| crystal | space group | functional | elastic shear modulus [GPa] | elastic modulus (E) [GPa] | experimental value |
|---|---|---|---|---|---|
| Cu4YSi2 | P4_2/mnm | r2SCAN | 56 | 147 | - |
| InReTi2 | P4/mmm | r2SCAN | 85 | 215 | - |
| Y5Te7 | C2/m | r²SCAN+rVV10 | 27 | 69 | - |
| TlBO3 | R-3c | r2SCAN | 45 | 122 | - |
| Ga3PtCa4 | Pmm2 | r2SCAN | 22 | 57 | - |
| GaIr16Si15 | Cm | r2SCAN | 92 | 241 | - |
| Hf2SnO6 | C2/m | r²SCAN+U | 108 | 280 | - |
| NbTaLi2O6 | R3 | r2SCAN | 79 | 196 | - |
| rhombohedral alite (tricalcium silicate) | - | r2SCAN | 54 | 139 | Ca3SiO5 (phase not stated): Young's modulus 135 GPa |
| TiV2Se4 | C2/m | r2SCAN | 44 | 111 | - |
| Ta3Te4Se2 | C2/m | r²SCAN+rVV10 | 25 | 62 | - |
| Nb6NaSe8 | P-3 | r²SCAN+rVV10 | 53 | 133 | - |
| MoGdBa2O6 | C2/m | r²SCAN+U | 65 | 168 | - |
| ScCuSn | P63mc | r²SCAN+rVV10 | 64 | 157 | - |
| Sn2WO5 | P21/c | r2SCAN | 15 | 37 | - |
| InLi3O3 | P-31c | r2SCAN | 65 | 162 | - |